{"formula": "LaScO3 perovskite", "case": "epitaxial (111) film, in-plane biaxial strain of 0%, orthorhombic Pnma", "xc": "r2SCAN+rVV10", "remark": "not checked against measurements; functionals give different space groups", "mean distance between lanthanum and its coordinating neighbours [angstrom]": 2.522, "shortest La–ligand distance [angstrom]": 2.387, "effective co-ordination number of lanthanum": 6.6, "largest deviation of La from its ideal lattice site [angstrom]": 0.24, "mean distance between scandium and its coordinating neighbours [angstrom]": 2.101, "shortest Sc–ligand distance [angstrom]": 2.096}
{"formula": "LaAlO3 perovskite", "case": "(110) layer biaxially strained by 0%, R-3c space group", "xc": "r2SCAN+rVV10", "remark": "not checked against measurements; its symmetry isn't settled", "mean distance between lanthanum and its coordinating neighbours [angstrom]": 2.649, "shortest La–ligand distance [angstrom]": 2.525, "effective co-ordination number of lanthanum": 11.4, "largest deviation of La from its ideal lattice site [angstrom]": 0.00, "mean distance between aluminum and its coordinating neighbours [angstrom]": 1.896, "shortest Al–ligand distance [angstrom]": 1.896}